{"formula": "amorphous HfO2 on an amorphous InGa3Zn2O8 substrate", "case": "Hf atom (bonded to 6 O at 1.98 to 2.37 Å; 5.6 Å from the defect's centre; 1.3 Å into the amorphous HfO2 from the interface) at an O vacancy with added H (charge +3; 4.2 Å into the amorphous InGa3Zn2O8 from the interface) in a stack", "xc": "r2SCAN ΔSCF on HSE06 geometries", "remark": "atoms' shifts narrowly missed their lab check; one small model of the interface; includes a wider rearrangement of the stack; atoms move off their sites; the passivant doesn't stay bonded at the defect; the frozen core made Hf's shifts 21% too large in test molecules", "Hf 4f CLS vs. the same atom with the defect absent [eV]": 0.41}
{"formula": "hexagonal GaN", "case": "substitutional beryllium on the gallium site next to a vacancy on the nitrogen sublattice, ground-state configuration in each charge state", "xc": "DD-r2SCAN", "remark": "not checked against measurements", "V_rel (q = 0) [Å^3]": -8.0, "dE_f/dε for biaxial strain in the (001) plane, tension positive, q = 0 [meV/%]": 283, "strain derivative of the defect formation energy under uniaxial tension along [100], charge state 0 [meV/%]": 95}